{"compound": "gaseous iPrCp", "system": "name: isopropylcyclopentadienyl radical", "method": "G0W0@ωB97X-D3(BJ)//ωB97X-D3(BJ)", "remark": "not checked against measurements", "binding energy of occupied level 19, counted from the highest, with levels of like energy grouped [eV]": 21.7, "binding energy of occupied level 20, counted from the highest, with levels of like energy grouped [eV]": 22.4, "binding energy of occupied level 21, counted from the highest, with levels of like energy grouped [eV]": 25.2, "binding energy of occupied level 22, counted from the highest, with levels of like energy grouped [eV]": 26.7}
{"compound": "gaseous Rh(acac)(C2H4)", "system": "name: (acetylacetonato)(ethylene)rhodium", "method": "G0W0@ωB97X-D3(BJ)//ωB97X-D3(BJ)", "remark": "not checked against measurements", "binding energy of occupied level 19, counted from the highest, with levels of like energy grouped [eV]": 16.2, "binding energy of occupied level 20, counted from the highest, with levels of like energy grouped [eV]": 16.6, "binding energy of occupied level 21, counted from the highest, with levels of like energy grouped [eV]": 17.6, "binding energy of occupied level 22, counted from the highest, with levels of like energy grouped [eV]": 19.1, "binding energy of occupied level 23, counted from the highest, with levels of like energy grouped [eV]": 19.3, "binding energy of occupied level 24, counted from the highest, with levels of like energy grouped [eV]": 22.6}